Computed values

With optB88-vdW//r2SCAN+rVV10, we obtain for Mo(CO)6 adsorbed on a full inhibitor layer of octylphosphonic acid (bound by OctPO3H2 → PC8H18O3* + ½ H2; 5.9 per nm²) on clean (110) surface of molybdenum (1.54 nm² periodic slab model) (remark: not checked against measurements) a molecular adsorption energy (negative if bound) of -0.49 eV. With r2SCAN+rVV10, we obtain for the reaction [C4H10O3Si]H* + HfCp(NMe2)3 → [C4H10O3Si]Hf(C5H5)(NMe2)2* + HNMe2 (HfCp(NMe2)3 = (cyclopentadienyl)tris(dimethylamido)hafnium) at a full inhibitor layer of butyltrihydroxysilane (bound by Si(nBu)(OH)3 → SiC4H11O3* + ½ H2; 5.4 per nm²), less one molecule per cell, on clean (110) surface of tungsten (1.48 nm² periodic slab model) (remark: an unconfirmed saddle; the reference layer relaxed to a lower form) a Bader charge of the reacting O atom at the transition state of -1.59 e, a Bader charge of the reacting H atom at the transition state of 0.51 e, a Bader charge of the reacting Hf atom at the transition state of 2.37 e and a Bader charge of the reacting N atom at the transition state of -1.22 e. Calculations on the reaction O-H* + Si(nPr)Cl3 → O-Si(nPr)Cl2* + HCl (Si(nPr)Cl3 = trichloro(propyl)silane) on a-HfO2 with an OH site density of 6.7 sites/nm² (1.19 nm² slab cell, gas phase at 10 Pa) with transition-state theory on optB88-vdW//r2SCAN+rVV10 (remark: r2SCAN+rVV10 missed its lab check on sticking probabilities; a higher saddle may lie on the way; one patch of a glass that a learned potential made; other bonds change too; the saddle may be that of another motion) yield a log10 of the reverse rate constant in s⁻¹ (250 °C) of 4.6 and a log10 of the reaction probability per collision (250 °C) of -1.2. Calculations on bis(ethylbenzene)molybdenum adsorbed on clean, unfunctionalized surface of amorphous Al2O3 (1.11 nm² periodic slab model) with r2SCAN+rVV10 (remark: crowded by its periodic images; includes a rearrangement of the surface; one patch of a glass that a learned potential made) yield a shortest distance from the molecule's Mo to the surface's Al of 2.81 Å, an elongation of the molecule's most stretched Mo-C bond on adsorption of 3 % and a net Bader charge of the adsorbed molecule of 0.16 e. Calculations on the reaction Ru(PhEt)(Et-chd) → Ru(PhEt)* + Et-chd (Ru(PhEt)(Et-chd) = (1-ethyl-1,4-cyclohexadiene)(ethylbenzene)ruthenium) at a full inhibitor layer of (dimethylamino)trimethylsilane (bound by SiMe3(NMe2) + H* → SiC3H9* + C2H7N; 2.8 per nm²), less one molecule per cell, on amorphous SiO2 with 4.1 OH per nm² (1.45 nm² cell, gas at 10 Pa) with transition-state theory on r2SCAN+rVV10 (remark: not checked against measurements; a spectator ligand has slipped on or left its metal; from a constrained structure, not a true saddle; one patch of a glass that a learned potential made; the constraint may raise the top; the slab has a lower form; the true top may be higher; with estimated vibrations) yield a log10 of the net rate per site in s⁻¹, ignoring competing reactions (150 °C) of -26.0, a log10 of the net rate per site in s⁻¹, ignoring competing reactions (250 °C) of -21.5 and a log10 of the net rate per site in s⁻¹, ignoring competing reactions (350 °C) of -18.4. With transition-state theory on r2SCAN+rVV10, we obtain for MoO2Cl2 adsorbed on a full inhibitor layer of butanoic acid (bound by nPrCOOH → C4H7O2* + ½ H2; 5.6 per nm²), less one molecule per cell, on pristine (100) surface of TiN (1.78 nm² slab cell, gas phase at 10 Pa) (remark: not checked against measurements; it binds more strongly between the inhibitors; the adsorbed precursor is ionized, so this holds only at about one per cell; with estimated vibrations) a log10 of the equilibrium fractional coverage by the intact molecule, ignoring reactions (400 °C) of -7.4. Calculations on the reaction Ru(tmm)(CO)3 → C7H5O3Ru* + H* (by C-H scission; Ru(tmm)(CO)3 = tricarbonyl(trimethylenemethane)ruthenium) at a full inhibitor layer of (dimethylamino)dimethyl(octyl)silane (bound by SiMe2(nOct)(NMe2) → SiC12H28N* + ½ H2; 1.9 per nm²), less one molecule per cell, on clean (0001) surface of ruthenium (1.57 nm² slab cell, gas phase at 10 Pa) with transition-state theory on r2SCAN+rVV10 (remark: not checked against measurements; from a constrained structure, not a true saddle; the reference layer relaxed to a lower form; the top may be a constrained point on the way into the layer; with estimated vibrations) yield a log10 of the prefactor of the reaction from the adsorbed state in s⁻¹ (250 °C) of 12.1 and a log10 of the rate constant of the reaction from the adsorbed state in s⁻¹ (250 °C) of 12.3. Calculations on the reaction O-[C4H12NSi]* + Hf(NMe2)4 → O-Hf(NMe2)3* + [C4H12NSi]NMe2 (Hf(NMe2)4 = tetrakis(dimethylamido)hafnium) at a full inhibitor layer of bis(dimethylamino)dimethylsilane (bound by SiMe2(NMe2)2 + H* → SiC4H12N* + C2H7N; 1.9 per nm²) on model Ru native oxide: disordered RuO2 overlayer on Ru(0001), 3.8 OH per nm² (1.57 nm² slab cell, gas phase at 10 Pa) with transition-state theory on rev-vdW-DF2//r2SCAN+rVV10 (remark: not checked against measurements; from a constrained structure, not a true saddle; its electronic state is in doubt; one patch of a glass that a learned potential made; with estimated vibrations) yield a log10 of the rate constant of the reaction from the adsorbed state in s⁻¹ (250 °C) of 0.4. Calculations on the reaction [C2F3O2]* + Ru(tmm)(CO)3 → [C2F3O2]Ru(tmm)(CO)2* + CO (Ru(tmm)(CO)3 = tricarbonyl(trimethylenemethane)ruthenium) at a full inhibitor layer of CF3COOH (bound by CF3COOH → C2O2F3* + ½ H2; 6.1 per nm²), less one molecule per cell, on clean (111) surface of copper (1.48 nm² slab cell, gas phase at 10 Pa) with transition-state theory on optB88-vdW//r2SCAN+rVV10 (remark: not checked against measurements; a higher saddle may lie on the way; no saddle was found; the products lie above the transition state; with estimated vibrations) yield a log10 of the net rate per site in s⁻¹, ignoring competing reactions (150 °C) of -19.7, a log10 of the net rate per site in s⁻¹, ignoring competing reactions (250 °C) of -16.1 and a log10 of the net rate per site in s⁻¹, ignoring competing reactions (350 °C) of -13.6. Calculations on the reaction Ru(acac)2(CO)2 → Ru(acac)(CO)2* + acac* (opening one of the surface's Si-Si bonds; Ru(acac)2(CO)2 = bis(acetylacetonato)dicarbonylruthenium) on Si(100)-(2×1), with one H on each dimer atom (2.36 nm² cell) with optB88-vdW//r2SCAN+rVV10 (remark: r2SCAN+rVV10 missed its lab check on barriers; a higher saddle may lie on the way; a lower path may exist; the saddle may be that of another motion) yield an activation barrier (from the adsorbed state) of 1.57 eV, a transition-state energy (relative to the separated reactants) of 0.80 eV and a largest barrier from a minimum on the path itself of 1.58 eV. With r2SCAN+rVV10, we obtain for bis(ethylcyclopentadienyl)ruthenium adsorbed on β-Si3N4(0001) with 6.0 Si-H and 6.0 NH per nm² (1.50 nm² cell) a change in the cell's dipole moment on adsorption (positive if its positive end points outward) of 0.08 e Å, a zero-point correction to the adsorption energy of 0.01 eV and a harmonic entropy of adsorption (250 °C, 1 bar) of -181 J/(mol K). With transition-state theory on ωB97M-V//r2SCAN+rVV10, we obtain for the reaction MoO2(acac)* + H2 → MoHO(OH)(acac)* on amorphous MoO3 with 4.1 OH per nm² (a model of molybdenum's native oxide), carrying the product of O-H* + MoO2(acac)2 → O-MoO2(acac)* + Hacac (1.46 nm² slab cell, gas phase at 10 Pa) (remark: not checked against measurements; a structure isn't fully relaxed; one patch of a glass that a learned potential made; the precursor's own reaction is doubtful; with estimated vibrations) a log10 of the rate constant of the reaction from the adsorbed state in s⁻¹ (250 °C) of -7.6. With transition-state theory on rev-vdW-DF2//r2SCAN+rVV10, we obtain for tricarbonyl(trimethylenemethane)ruthenium adsorbed on pristine (100) surface of TiC (1.21 nm² slab cell, gas phase at 10 Pa) (remark: not checked against measurements; a lower, reacted state exists) a log10 of the equilibrium fractional coverage by the intact molecule, ignoring reactions (250 °C) of -2.8.